First-principles data

Task: estimate the DFT (PBEsol) result for MgCd2HgTe4 in #121.
Answer: bulk modulus 40 GPa

Task: estimate the DFT (PBEsol) result for Tl2AlH5 in #123.
Answer: bulk modulus 27 GPa

Task: estimate the SevenNet-0 (machine-learned potential) result for AlSn3C3N in #6.
Answer: bulk modulus 153 GPa

Task: estimate the HSE06 hybrid DFT result for SrAg2GaGe in #107.
Answer: bulk modulus 60 GPa

Q: What does MACE-MPA-0 (machine-learned potential) give for LaTiPt2Al in #119?
A: The bulk modulus is 108 GPa.

Q: What does DFT (PBEsol) give for RbMg4P2As in #123?
A: The bulk modulus is 29 GPa.

Q: What does DFT (PBEsol) give for CsZnBiF6 in #149?
A: The bulk modulus is 26 GPa.

Q: What does HSE06 hybrid DFT give for Ca2LaInN in #123?
A: The bulk modulus is 57 GPa.

Q: What does MACE-MPA-0 (machine-learned potential) give for K2CdZrO4 in I-4 (remark: doubtful: it relaxed to a cell whose proportions differ from the given one's by over 8%)?
A: The bulk modulus is 25 GPa.

Task: estimate the HSE06 hybrid DFT result for ZrZnCuIn in #216.
Answer: bulk modulus 107 GPa

Q: What does DFT (PBEsol) give for VTiCN in P2/m?
A: The bulk modulus is 311 GPa.

Task: estimate the r2SCAN meta-GGA result for BaSrAg2P2 in #164.
Answer: bulk modulus 59 GPa

Q: What does PET-OMAD-S (machine-learned potential) give for Hf2ZrAlC4 in #47?
A: The bulk modulus is 220 GPa.

Q: What does HISS give for NaCaLaCl6 in #143?
A: The bulk modulus is 42 GPa.

Task: estimate the PET-OMat-S (machine-learned potential) result for Ta6RuCo in Pm-3.
Answer: bulk modulus 208 GPa

Q: What does HSE06 hybrid DFT give for CaHfGa in #129?
A: The bulk modulus is 51 GPa.